Simulation summary

- vacuum-separated Hf₀.₅Zr₀.₅O₂ (011) slab containing 8 cation planes and constructed from the non-centrosymmetric orthorhombic structure (space group Pca2_1), polar axis c, Hf and Zr in alternate planes, with 2 × (OH⁻ added on the positive face and H⁺ added on the negative face) per 37 Å² cell: r²SCAN on r²SCAN+rVV10 geometries (remark: not checked against measurements; includes the effect of the field from its faces' net charge) slab energy in excess of the bulk crystal and free H₂O at 0 K, divided by the total area of both surfaces 1.058 J m⁻², ΔE vs. bulk m-phase (P21/c) and free H₂O at 0 K 364.0 meV per cation